First-principles data

polar orthorhombic (Pca21) HfO2 with Sc on 12.5% of the cation sites and compensating vacancies on 3.12% of the O sites, (001) film at -2% biaxial strain, one quasi-random Hf28Sc4O62 cell, lowest unconstrained path found for polarization reversal in 32 formula units by DFT (r2SCAN) (remark: not checked against measurements; the path passes a structure below both polar states) → ferroelectric switching energy barrier 26.6 meV per formula unit
amorphous In-Ga-Zn oxide (In:Ga:Zn = 4:1:1), O atom (bonded to 1 In and 2 Ga at 1.84 to 2.08 Å), defect-free, quenched sample 5 by DFT (r2SCAN) (remark: such values missed their lab check; a learned potential made the glass) → C_Q(¹⁷O) 4.50 MHz, electric field gradient asymmetry parameter 0.58
iridium (#225), triangular Ir_6 island on the (111) face, non-reconstructed, single atomic layer continuing the substrate stacking, 6×6 surface unit cell, B-step terminated (triangular microfacets) by DFT (PBEsol) → E_vac − EF 5.21 eV
Ge(100)-(2×1), with one SH and one H on each dimer, and every SH on the same side of the row, reaction S-H* + AlMe3 → S-AlMe2* + CH4 (first ligand exchange), 1.28 nm² cell by r²SCAN+rVV10 → R(H-C) in the transition-state geometry, new bond 1.64 Å, R(Al-S) in the transition-state geometry, new bond 2.47 Å, d(S–H) at the TS (bond cleaved) 1.54 Å, d(Al–C) at the TS (bond cleaved) 2.07 Å, lower bound on the TS imaginary frequency 769 cm-1
surface reaction CHC* → C2* + H* over θ-CuAl2(101) (Al/Cu termination) by optB88-vdW//rev-vdW-DF2 (remark: not checked against measurements; the surface itself rearranges) → surface reaction energy ΔE, each adsorbate in its own cell 0.47 eV
vanadium aluminum carbide (#194), Mo substitutional on Al by RPBE on r²SCAN geometries (remark: not checked against measurements) → solution energy of Mo relative to bulk Mo and bulk Al 1.08 eV
Al2SbAs (#115), Sr substitutional on Al, ordered alloy by r²SCAN+rVV10 → unpaired electron count at charge +1 0.0, unpaired electron count at charge 0 1, unpaired electron count at charge -1 0.0, Sr site-projected magnetic moment inside the PAW augmentation sphere, defect charge 0 0.03 μ_B
monoclinic hafnium oxide, Ba substitutional on Hf adjacent to a S substitutional on O, charge -1, spin 1/2, on the O site with 3 Hf at a mean 2.08 Å, about C1 symmetry, nucleus: S with 2 O at 2.31 to 2.54 Å, 3 Hf at 2.45 to 2.71 Å and 1 Ba at 2.97 Å, part of the defect and with the most spin by PBEsol on HSE06 geometries (remark: this charge is never the stable one; the isotropic part lacks core polarization) → ³³S Fermi contact hyperfine coupling 30.6 MHz, ³³S axial hyperfine coupling constant b (where A∥ = a + 2b) 54.5 MHz
SiMe3Cl adsorbed on bare α-Al2O3(1-102), non-dissociative adsorption, θ = 0.82 nm⁻² by r²SCAN+rVV10 (remark: not checked against measurements; at best metastable, as a reacted form is lower in r2SCAN+rVV10) → energy of adsorption, negative when adsorption is favorable -0.91 eV
unpassivated (110) face of rutile-structured SnO2, ordered monolayer of the carboxylic acid C5H10O2 (R-COOH → RCOO* + H*, R = butyl, H* on a surface anion), molecules packed at 4.66 per nm², 2 to a cell by rev-vdW-DF2 (remark: this kind of calculation missed its lab check; sensitive to the slab's thickness; such tilts were far too large; not every molecule is bonded to the surface; protons moved, so the layer isn't quite the equation's product) → average cant angle of the tails, measured from the surface normal 46 degrees
clean hexagonal La2O3(0001), Cl atom (bonded to Hf, and to La of the surface; one of 2 alike) of intact adsorbed HfCl4, adsorbate coverage of 0.83 per nm² by r²SCAN ΔSCF on r²SCAN+rVV10 geometries (remark: not checked against measurements) → Cl 2p3/2 CLS in the initial-state approximation, relative to Cl bonded to Hf in isolated HfCl4 molecules -1.57 eV
clean α-quartz SiO2(0001) with its dangling bonds closed by Si-O-Si linkages, reaction NH3 → NH2* + H* (dissociative adsorption), computational cell spanning 1.44 nm^2 by HSE06-D3(BJ)//r²SCAN+rVV10 with a ωB97M-V cluster correction (remark: not checked against measurements; another bond may react more easily; may be largely strain) → product energy relative to the isolated reactants 1.70 eV